Calculated properties

According to r2SCAN+D3(BJ), a two-dimensional structure of HgHI [P1] (1-layer) has an electron affinity (EA) of 4.28 eV.

According to DFT (PBEsol), a neutral Se vacancy in a sheet of Mo2SSeTe2 (36-atom cell) (remark: doubtful) has an electron affinity (EA) of 4.31 eV.

At the HSEsol level, NbGaO4(1 1 0) surface [I41md] (slab thickness = 7.0 Å) shows an electron affinity (EA) of 4.46 eV.

According to r2SCAN+D3(BJ), a two-dimensional structure of BiSb3SeTe5 [Cm] (2 ML) (remark: doubtful) has an electron affinity (EA) of 4.19 eV.

According to DFT (r2SCAN), SnPb3S4(0 1 0) surface [C2/m] (slab thickness = 8.3 Å) has an electron affinity (EA) of 3.21 eV.

According to r2SCAN+D3(BJ)-ATM, a sheet of In2S3 [Cmc21] (1 layer) has an electron affinity (EA) of 4.74 eV.

At the HSEsol level, SnFrTe3(0 0 1) surface [P-1] (slab thickness = 7.1 Å) shows an electron affinity (EA) of 3.20 eV.

According to DFT-LDA, a (001)-cut slab of MgBaS2 (film thickness ~9 Å, plane indexed on the ordered lattice, Pb replacing the outermost Ba atoms) has an electron affinity (EA) of 4.17 eV.

According to hybrid DFT (HSE06), the (11-20) surface of BaSrPBr [R3m] (9.0 Å film) has an electron affinity (EA) of 1.79 eV.

At the DFT-LDA level, the (001) surface of Ba5P4 [Cmce] (16.7 Å film) shows an electron affinity (EA) of 1.64 eV.

According to optB88-vdW, Ge3SiC(0 1 0) surface [Cm] (slab thickness = 5.5 Å) has an electron affinity (EA) of 4.40 eV.

At the DFT-LDA level, NbAlO4(0 0 1) surface [P2/c] (slab thickness = 7.3 Å) shows an electron affinity (EA) of 4.22 eV.